RhCs4O4 (C2/m) | r²SCAN | largest atomic spin magnetic moment 1.467 μ_B
PtCuSr3O6 (C2/c) | optPBE-vdW (remark: not the ground state) | largest atomic spin magnetic moment 0.539 μ_B
IrRbCsClBr5 (Imm2) | SCAN+rVV10 | largest atomic spin magnetic moment 0.689 μ_B
H2MnOCl2 (Pnma), (100) surface plane, 8.9 Å thin film | PBEsol+U | largest atomic spin magnetic moment 4.704 μ_B
NiF5 (C2/c) | HSE06+D3(BJ) | largest atomic spin magnetic moment 0.362 μ_B
CuB2C8N8 (copper(II) tetracyanoborate) (C2/m) | PBEsol+D3 | largest atomic spin magnetic moment 0.655 μ_B
CoZr2S4 (Cm), (010) surface plane, 5.4 Å thin film | GGA-PBEsol | largest atomic spin magnetic moment 1.624 μ_B
Sr2CoReO6 (P21/c) | GGA-PBEsol (remark: not the ground state) | largest atomic spin magnetic moment 2.243 μ_B
MnK2I5Cl (I4mm) | GGA-PBEsol | largest atomic spin magnetic moment 3.146 μ_B
MgCrAlO4 (Imma) | HSE | largest atomic spin magnetic moment 2.491 μ_B
TaLaBa2O6 (R-3), Cd_La, 1 in every 4 substituted | GGA-PBEsol | largest atomic spin magnetic moment 0.066 μ_B
GaEu3O6 (Cmc21) | GGA-PBEsol | largest atomic spin magnetic moment 6.045 μ_B